Computed values

According to EAM (force field), Ag5Pt2Ni2 (space group #71) has a volume of 15.0 Å³/atom.